Calculated properties

Task: estimate the r2SCAN result for gallium on the silicon site at the undissociated screw dislocation in silicon carbide (F-43m, #216) (Burgers vector 1/2⟨110⟩, line along ⟨110⟩, core structure: glide set, reconstructed with a double period, one defect per 12.3 Å of line).
Answer: nearest-neighbor distance of Ga at the dislocation core, charge state -1 2.00 Å, Löwdin Q(Ga), core site, charge state -1 0.52 e, separation between the most favourable binding site and the centre of the dislocation core in charge state -1 2.1 Å and percentage excess in Voronoi volume, in the pristine core, at its preferred site in charge state -1 9.0 %